crystal; space group; system; measured; theory; remark; result
tetragonal Co1 Pt1 Si4; P4/mmm; -; -; SCAN; doubtful: it includes the strain energy of another functional's geometry; energy of mixing from CoSi2 and PtSi2 in the Fm-3m structure -6.423 meV/atom
monoclinic Ag10 Pd1 Pt1; C2/m; -; -; optB88-vdW; -; calculated band gap 0.00 eV
trigonal Cd1 S3 Zn2; P3m1; -; -; PET-OMAD-S (machine-learned potential); -; volume 21.0 Å³ per atom
MgIrAgIn; F-43m; -; -; MACE-MPA-0 (machine-learned potential); -; bulk modulus 120 GPa
cubic Co1 Mn2 Sn1; F-43m; -2.4% uniaxial strain along [111]; -; DFT-PBEsol; doubtful; lowest optical phonon at the zone centre (negative if imaginary) 192.3 cm⁻¹
tetragonal Ag1 C2 K1; P4/mmm; -0.75% biaxial strain in the (110) plane; -; DFT-HSE06; -; calculated band gap 3.38 eV
monoclinic Pb1 S6 Sn5; C2/m; -; -; MACE-MPA-0 (machine-learned potential); -; volume 25.5 Å³ per atom
monoclinic Cu1 S1 Se2 Sn1 Y1; Cc; +1.2% biaxial strain in the (100) plane; -; DFT-PBEsol; -; lowest optical phonon at the zone centre (negative if imaginary) 36.17 cm⁻¹
tetragonal Ag1 Ge1 In1 S4; I-4; -; -; DFT-r2SCAN; -; "shear modulus (Hill average) 13.97 GPa; Young's modulus (Hill average) 36.91 GPa; elastic constant C11 48.19 GPa; elastic constant C12 20.29 GPa; elastic constant C13 31.96 GPa; elastic constant C33 47.22 GPa"
Ca4Pt2FeNiN2; I4/mmm; +0.8% biaxial strain in the (001) plane; -; DFT-PBEsol; without LO-TO splitting; highest zone-center phonon 882 cm⁻¹
rhombohedral V3 W1 Zr2; R-3m; -; -; DFT-PBEsol; without LO-TO splitting; highest zone-center phonon 305 cm⁻¹
tetragonal K2 S4 Sn1 Sr1; I-42m; -1.5% biaxial strain in the (001) plane; -; WC; -; volume 25.4 Å³ per atom
gamma-TiCu; -; +1.5% shear strain between [100] and [001]; -; DFT-r2SCAN; -; calculated band gap 0.00 eV
MgZr2; C2/m; -; -; DFT-PBEsol; -; volume 22.7 Å³ per atom
rhombohedral Br6 Pd1 Ra1; R-3m; -; -; DFT-r2SCAN; -; formation energy -1.24 eV per atom
rhombohedral B1 Ga3 In1 Sb5; R3m; -; -; DFT-PBEsol; -; density of states within about 0.2 eV of the Fermi level 0.068 states/eV per atom
SiZrCN; R3m; -; -; DFT-HSE06; -; formation energy -0.43 eV per atom
sphalerite-type CdSe; -; -1.6% uniaxial strain along [111]; unstrained CdSe (zincblende, F-43m): band gap 1.7 eV (300 K); DFT-PBEsol; -; calculated band gap 0.43 eV
rhombohedral As1 Cu1 Ge1 Te1; R3m; on the lattice of CuSiAsTe; -; DFT-HSE06; -; calculated band gap 0.00 eV
trigonal Br6 In1 Rb1 Zn1; P312; -; -; r2SCAN+D3(BJ)-ATM; -; formation energy -1.40 eV per atom
ThCr2Si2-type BaRh2As2; I4/mmm; -; -; SevenNet-l3i5 (machine-learned potential); without LO-TO splitting; highest zone-center phonon 232 cm⁻¹
CdSnZn2Te4; C2/m; +2% biaxial strain in the (010) plane; -; DFT-PBEsol; -; volume 26.1 Å³ per atom
SrMg2Au; Cmcm; -; -; DFT-r2SCAN; -; elastic Debye temperature 229.0 K
monoclinic Bi2 In2 Sn1; C2/m; -; -; PET-OMat-S (machine-learned potential); -; formation energy 0.04 eV per atom